Simulation summary

(111)-oriented Si slab with one Si-H bond per top atom, to which 1.7 HF per nm² is then added, recoil ejection of Si(SiH)F2 from the surface, Si(SiH)F2 group with 3 Si–Si bonds to the solid and its Si at 2.98 Å below the outermost atom, launched as a whole along the outward normal, 1.15 nm² surface cell, T = 0 K | DFT-r2SCAN | ⟨d(Si-Si)⟩ to the surface before the kick: 2.35 Å | Si-Si bond length within the group (before the kick): 2.33 Å | ⟨d(Si-F)⟩ within the group before the kick: 1.60 Å | initial Si-H bond length within the group: 1.48 Å | pre-recoil total Bader charge of the fragment: -0.12 e